When Co diffusing by the vacancy mechanism in molybdenum monocarbide [P6̄m2, #187] (C-substitutional, in a pair with V_C, rich limits at Δμ_i = 0 or zero vacancy formation energy, whichever is reached first, without other compounds) is calculated with r2SCAN (remark: this method missed its lab check; diffusion in real samples may be far faster), the activation energy for diffusion including vacancy formation in the molybdenum-rich limit is 3.55 eV and the activation energy for diffusion including vacancy formation in the carbon-rich limit is 3.98 eV.
We ran r2SCAN on one excess Sb atom in hydrogenated a-SiCN at 39 at.% H (charge state 0, averaged over cells) (remark: not checked against measurements; the glass is a bond-switching model; charge or spin leaves the guest in some cells) and found that its barrier for 10 Å migration out of its deepest site is 2.65 eV.
We ran r2SCAN on an O atom (bonded to 3 In; 2.73 Å from the defect) at interstitial H (charge -1; as H on metal; nearest metals Zn at 1.6 Å, In at 1.9 Å, In at 2.9 Å, Zn at 3.1 Å and In at 3.5 Å) in amorphous ternary oxide containing indium and zinc in a mole ratio of 5 to 1 (remark: not checked against measurements; a learned potential made the glass; usually not the lowest form at this charge; without the cell's charged background, about 0.2 eV higher per unit of positive charge; with the core hole its sign may differ) and found that its initial-state contribution to the O 1s binding energy shift from the average over O atoms in the defect-free film is 0.21 eV and its ΔE_B(O 1s, initial state) with respect to the same site in the defect-free cell is -0.15 eV.
We ran B2GP-PLYP-D3(BJ)//ωB97X-D3(BJ) on gaseous MnI(CO)4 (name: tetracarbonyliodomanganese) (remark: not checked against measurements; a ground state's spin is unsure) and found that its adiabatic IE is 8.71 eV.